Task: estimate the DFT (r2SCAN) result for Al substituting for Zn in YZnGa in P63mc (1 in 8).
Answer: cell length a 4.393 angstrom, c 7.188 angstrom, ⟨d⟩ from the doped site to its 3 NNs 2.592 angstrom and relative change in volume per atom 0.339 %

Task: estimate the DFT (r2SCAN) result for Pb substituting for Ga in In3GaTe4 in Cmmm (1 in 4).
Answer: cell length a 8.787 angstrom, cell parameter along the b axis 12.33 angstrom, c 4.387 angstrom, ⟨d⟩ from the doped site to its 6 NNs 3.180 angstrom and relative change in volume per atom 1.970 %

Q: What does r²SCAN+D3(BJ) give for Mg2TeCl2 in #12?
A: The cell length a is 6.773 angstrom, the cell parameter along the b axis is 3.912 angstrom, the c is 8.992 angstrom, the mass per unit volume is 3.445 g/cc, the average nearest-neighbor distance is 2.637 angstrom and the average nearest-neighbor distance around Te (CN = 6) is 2.882 angstrom.

Q: What does DFT (r2SCAN) give for MgLa4Co in #216?
A: The cell length a is 14.18 angstrom.
As measured, it has a = 14.284 Å (Gd4RhIn type).

Task: estimate the DFT (r2SCAN) result for Sc2IrO6 in #136.
Answer: cell length a 4.719 angstrom and c 9.423 angstrom

Q: What does DFT (r2SCAN) give for Zr4AsN2S in #187?
A: The cell length a is 3.428 angstrom and the c is 12.11 angstrom.

Task: estimate the DFT (r2SCAN) result for Mg2FeGa3 in #194.
Answer: cell length a 5.250 angstrom and c 8.222 angstrom

Q: What does DFT (r2SCAN) give for Y incorporated on the La sublattice (Y_{La}) (next to 3 As and 3 Se) in La8As4PSe3 in #166 (on 1 of 16 sublattice sites)?
A: The cell length a is 8.667 angstrom, the c is 21.20 angstrom, the ⟨d⟩ from the doped site to its 6 NNs is 2.980 angstrom and the relative change in volume per atom is -1.031 %.

Q: What does DFT (PBEsol) give for Zn incorporated on the Pt sublattice (Zn_{Pt}) (site 5 of 5) in CrRhPt14 in #123 (on 1 of 28 sublattice sites)?
A: The cell length a is 5.500 angstrom, the c is 7.783 angstrom, the ⟨d⟩ from the doped site to its 12 NNs is 2.725 angstrom and the relative change in volume per atom is -0.369 %.

Task: estimate the DFT (r2SCAN) result for Cu incorporated on the Ru sublattice (Cu_{Ru}) in SrRu2GeAs in #107 (on 1 of 10 sublattice sites).
Answer: cell length a 4.207 angstrom, c 10.87 angstrom, ⟨d⟩ from the doped site to its 4 NNs 2.483 angstrom and relative change in volume per atom 0.129 %

Q: What does DFT (r2SCAN) give for Ti substituting for Zr in Hf3Zr3In in P63/m (1 in 12)?
A: The cell length a is 8.402 angstrom, the c is 5.118 angstrom, the ⟨d⟩ from the doped site to its 12 NNs is 3.129 angstrom and the relative change in volume per atom is -0.915 %.

Q: What does DFT (PBEsol) give for Gd incorporated on the Hf sublattice (Gd_{Hf}) in orthorhombic-II hafnium oxide (on 1 of 8 sublattice sites)?
A: The cell length a is 5.580 angstrom, the cell parameter along the b axis is 3.329 angstrom, the c is 6.512 angstrom, the ⟨d⟩ from the doped site to its 9 NNs is 2.372 angstrom and the relative change in volume per atom is 2.977 %.

Task: estimate the DFT (r2SCAN) result for La incorporated on the Ti sublattice (La_{Ti}) (site 2 of 2) in titanium trialuminide in #139 (12.5% La substitution).
Answer: cell length a 3.916 angstrom, c 34.15 angstrom, ⟨d⟩ from the doped site to its 12 NNs 2.966 angstrom and relative change in volume per atom 4.946 %

Q: What does DFT (r2SCAN) give for Sc incorporated on the Nb sublattice (Sc_{Nb}) (5-fold site) in Ba2Nb5O9 in #123 (on 1 of 10 sublattice sites)?
A: The cell length a is 4.176 angstrom, the c is 12.33 angstrom, the ⟨d⟩ from the doped site to its 5 NNs is 2.087 angstrom and the relative change in volume per atom is 0.542 %.

Task: estimate the DFT (r2SCAN) result for Ag5Al7 in Pm.
Answer: cell length a 6.155 angstrom, cell parameter along the b axis 3.895 angstrom and c 8.788 angstrom

Task: estimate the DFT (r2SCAN) result for an ultrathin sheet of Sb2AsS2.
Answer: cell length a 3.927 angstrom, cell parameter along the b axis 23.58 angstrom and height difference Δz between the highest and lowest atoms 2.776 angstrom

Q: What does DFT (r2SCAN) give for Zn2SSe in #8?
A: The cell length a is 6.765 angstrom, the cell parameter along the b axis is 3.905 angstrom and the c is 19.32 angstrom.

Q: What does DFT (r2SCAN) give for Y4GaTeSe2 in P2/m?
A: The cell length a is 7.245 angstrom, the cell parameter along the b axis is 4.135 angstrom and the c is 7.347 angstrom.

Task: estimate the DFT (r2SCAN) result for Ga6N5P in #146.
Answer: cell length a 5.705 angstrom and c 16.14 angstrom

Q: What does DFT (PBEsol) give for Ag2SnSTe2 in #8?
A: The cell length a is 7.454 angstrom, the cell parameter along the b axis is 13.24 angstrom and the c is 7.073 angstrom.

Task: estimate the DFT (PBEsol) result for B5N4As in #44.
Answer: cell length a 2.705 angstrom, cell parameter along the b axis 13.83 angstrom and c 3.827 angstrom

Task: estimate the DFT (PBEsol) result for ErCu2In in #225.
Answer: cell length a 6.524 angstrom
Measurements on it find a = 6.581 Å (MnCu2Al type).

Task: estimate the DFT (PBEsol) result for Cu incorporated on the Mn sublattice (Cu_{Mn}) in CrMn2Pt in #123 (12.5% Cu substitution) (remark: doubtful).
Answer: cell length a 3.797 angstrom, c 3.559 angstrom, ⟨d⟩ from the doped site to its 12 NNs 2.626 angstrom and relative change in volume per atom 3.999 %

Task: estimate the DFT (r2SCAN) result for Sc incorporated on the Hf sublattice (Sc_{Hf}) in HfIrCu4 in #216 (on 1 of 4 sublattice sites).
Answer: cell length a 6.796 angstrom, ⟨d⟩ from the doped site to its 16 NNs 2.858 angstrom and relative change in volume per atom 0.180 %

Task: estimate the DFT (r2SCAN) result for Zn incorporated on the Ni sublattice (Zn_{Ni}) in Ni3CuS8 in #148 (on 1 of 6 sublattice sites).
Answer: cell length a 8.122 angstrom, c 9.931 angstrom, ⟨d⟩ from the doped site to its 6 NNs 2.497 angstrom and relative change in volume per atom 5.331 %

Task: estimate the DFT (r2SCAN) result for Br incorporated on the S sublattice (Br_{S}) in Ba4SSe3 in #47 (on 1 of 4 sublattice sites).
Answer: cell length a 4.670 angstrom, cell parameter along the b axis 6.604 angstrom, c 9.328 angstrom, ⟨d⟩ from the doped site to its 6 NNs 3.421 angstrom and relative change in volume per atom 0.403 %

Q: What does DFT (r2SCAN) give for Sc2FeAu in #123?
A: The cell length a is 3.217 angstrom and the c is 6.589 angstrom.

Task: estimate the DFT (r2SCAN) result for P incorporated on the O sublattice (P_{O}) (site 2 of 3) in Cd3ZnO4 in #31 (on 1 of 16 sublattice sites).
Answer: cell length a 7.015 angstrom, cell parameter along the b axis 6.104 angstrom, c 5.752 angstrom, ⟨d⟩ from the doped site to its 4 NNs 2.455 angstrom and relative change in volume per atom 2.508 %

Q: What does DFT (r2SCAN) give for Cl incorporated on the S sublattice (Cl_{S}) (next to 1 Cu, 2 Sc and 1 Sn) in ScCuSnS3 in #36 (16.7% Cl substitution)?
A: The cell length a is 3.667 angstrom, the cell parameter along the b axis is 14.79 angstrom, the c is 9.853 angstrom, the ⟨d⟩ from the doped site to its 4 NNs is 2.786 angstrom and the relative change in volume per atom is 7.929 %.

Q: What does DFT (r2SCAN) give for Ti2Hf3C3N2 in #160?
A: The cell length a is 3.176 angstrom and the c is 38.77 angstrom.

Q: What does hybrid DFT (HSE06) give for Na incorporated on the Rb sublattice (Na_{Rb}) in RbTlIn2Cl4 in #10 (on 1 of 4 sublattice sites)?
A: The cell length a is 7.897 angstrom, the cell parameter along the b axis is 4.604 angstrom, the c is 7.990 angstrom, the ⟨d⟩ from the doped site to its 6 NNs is 2.915 angstrom and the relative change in volume per atom is -1.743 %.

Q: What does DFT (r2SCAN) give for I incorporated on the Te sublattice (I_{Te}) in dipotassium ditelluride in #194 (on 1 of 16 sublattice sites)?
A: The cell length a is 5.575 angstrom, the c is 12.59 angstrom, the mean nearest-neighbor distance d_NN of the dopant site is 3.516 angstrom and the relative change in volume per atom is 0.641 %.